DFT results

According to PET-OMAD-S (machine-learned potential), Ti4Rh4AsP3 in P-43m has a bulk elastic modulus of 170 GPa.

According to PBEsol, PtAuGa₂ in Pmc2₁ has a bulk elastic modulus of 133 GPa.

According to HSE06, CaPtAl3 in Fmm2 has a bulk elastic modulus of 83 GPa.

At the PBEsol level, BaNiAuP in P4/nmm shows a bulk elastic modulus of 74 GPa.

According to r2SCAN, KRbAsOF₅ in Imm2 has a bulk elastic modulus of 22 GPa.

At the PBEsol level, RbSbTe2 in R3m shows a bulk elastic modulus of 28 GPa.

According to PBEsol, MgHfNi₂Bi₂ in I-42d has a bulk elastic modulus of 98 GPa.

At the PET-OMat-S (machine-learned potential) level, Cd2ZnS2Te in P3m1 shows a bulk elastic modulus of 49 GPa.